Simulation summary

* RbNb3O6(TeO3)2 (Pbcm): the study of doping limits (r²SCAN, against HSE06's band edges) depth of the n-type pinning level below the bottom of the conduction band 0.77 eV
* CaZn11 (I41/amd), interstitial H: DFT (r2SCAN) H–host binding energy for a single guest atom -0.65 eV, excess volume of the cell with one added H atom over the pristine cell 4.6 Å³, change in total magnetic moment of the cell on adding one H atom 0.00 Bohr magnetons
* BaZrGe3O9 (P-6c2): TASK TASK-calculated energy separation between the lowest direct gap and the fundamental gap 0.11 eV
* EuB2O4 (europium(II) metaborate) (Pbcn): DFT (r2SCAN) density ρ 4.62 g/cm^3, E_hull (compound itself excluded from the hull) 11 meV/atom, energy of cohesion 6.57 eV/atom [experiment: density = 4.61 g/cm³]
* pseudobrookite Ga2TiO5: DFT (r2SCAN) elongation of the equilibrium crystal shape 1.17, ECS flatness 1.11, surface area fraction of the dominant form on the equilibrium crystal shape 56 %, ⟨γ⟩_Wulff 0.96 J/m², 5 nm particle formation energy -2.418 eV/atom, Wadell sphericity of the Wulff polyhedron 0.867
* Zr3C2N (P-3m1), He_{i} defect: DFT (r2SCAN) He–host binding energy for a single guest atom -3.64 eV, excess volume of the cell with one added He atom over the pristine cell 5.7 Å³, change in total magnetic moment of the cell on adding one He atom 0.00 Bohr magnetons
* NiIr7 (Fm-3m): DFT (r2SCAN) maximum on-site magnetic moment 1.15 Bohr magnetons, magnetic polarization J 0.27 T, magnitude of the spin polarisation P at the Fermi energy 12 %, lowest energy among non-FM spin configurations, referenced to FM 200 meV per magnetic atom
* SmBi2O4Br (P4/mmm), (001) facet: band alignment in G0W0 (on r²SCAN's bands) (remark: 4f levels left out) G₀W₀ ionisation potential (IP) 8.00 eV, E_vac − E_CBM (G0W0, most stable face) 5.42 eV
* HfZr5N3 (Cmmm): DFT (r2SCAN) enthalpy of formation -1.38 eV/atom
* μ-Mo6Fe7: DFT (r2SCAN) incompressibility 188 GPa
* C40 NbSi2 (P6222), (11-22) surface: DFT (r2SCAN) work function 4.49 eV [experiment: NbSi2 (P6222): work function = 4.34 eV]
* BaLaMgRuO6 (I-4): hybrid DFT (HSE06) theoretical electronic band gap 2.48 eV
* Cu2HfSn (Fm-3m): DFT (r2SCAN) enthalpy of formation -0.07 eV/atom
* Ca2PbO4 (calcium plumbate) (Pbam): r²SCAN+rVV10 incompressibility 122 GPa
* Hf24FeGe15 (Imm2): DFT (r2SCAN) modulus of rigidity 91 GPa, Young modulus 224 GPa
* beta-lead tellurite, F_{O} defect: the study of a defect in HSE06 (with r²SCAN+rVV10's lattice and size correction) acceptor transition level of the defect above the valence band maximum (HSE06) 2.13 eV, depth of the deepest CTL from the closest band edge (HSE06 hybrid functional) 1.67 eV, dopant donor ionisation energy from the conduction-band edge calculated with HSE06 1.67 eV
* inverse perovskite strontium lithium hydride (Pm-3m): DFT (r2SCAN) density ρ 2.96 g/cm^3, E_hull (compound itself excluded from the hull) -23 meV/atom, energy of cohesion 2.68 eV/atom [experiment: density = 2.877 g/cm³ (perovskite, X-ray powder diffraction)]
* Cs2MgTe2 (Ibam), neutral Mg vacancy: r²SCAN+rVV10 change in net magnetic moment per vacancy 2 Bohr magnetons
* Sm3InS6 (Cmc21): DFT (r2SCAN) modulus of rigidity 30 GPa, Young modulus 77 GPa
* Sr2Pd6As (C2/m): DFT (r2SCAN) incompressibility 101 GPa
* La4Pd3Cu (Pmm2): DFT (LDA) modulus of rigidity 17 GPa, Young modulus 47 GPa
* NdPdP (P6_3/mmc), O_{i} defect: DFT (r2SCAN) (remark: 4f moments left out) O–host binding energy for a single guest atom 3.04 eV, excess volume of the cell with one added O atom over the pristine cell 7.5 Å³, change in total magnetic moment of the cell on adding one O atom 0.00 Bohr magnetons
* NbAuAl2 (P4/mmm), (111) facet: DFT (r2SCAN) meta-GGA (r2SCAN) adsorption energy for *H -0.663 eV
* SnGeO4 (P-42_1m): hybrid DFT (HSE06) net magnetization 0.00 μB per atom
* Al9As8N (P1): DFT (r2SCAN) enthalpy of formation -0.63 eV/atom
* Rb2Pt(CN)4 (rubidium tetracyanoplatinate) (P2_1/c): r²SCAN+rVV10 density ρ 3.58 g/cm^3, E_hull (compound itself excluded from the hull) 31 meV/atom, energy of cohesion 5.50 eV/atom
* Mg2Si (magnesium silicide) (Fm-3m): r²SCANh net magnetization 0.00 μB per atom
* Ca6SnO8 (Fm-3m): hybrid DFT (HSE06) enthalpy of formation -2.78 eV/atom
* NaYIrO4 (Pnma): DFT (r2SCAN) first-step weight loss due to O2 release 5.1 %
* Ho2MgGe2 (P4/mbm), (100) surface: DFT (r2SCAN) (remark: on (100), nearest to Mg) r2SCAN activation energy for dissociation of adsorbed CO2 0.22 eV, r2SCAN final-state (FS) energy of CO2 split into neighbouring adsorbates -3.12 eV
* dolomite CaMg(CO3)2 (R-3): DFT (r2SCAN) theoretical electronic band gap 5.87 eV
* HfNi15Ge4 (P4/mmm): DFT (r2SCAN) incompressibility 210 GPa